Calculated properties

Formula	Space group	Functional	Absorption cross section per unit volume of a small sphere in water from 400 to 700 nm [μm²/μm³]	Absorption cross section per unit volume of a small sphere in water from 700 to 1350 nm [μm²/μm³]
Cd2PdSr	Cmcm	r2SCAN meta-GGA	28	4.4
In3SbTe2 (IST)	P-3m1	r²SCAN+rVV10	12	8.9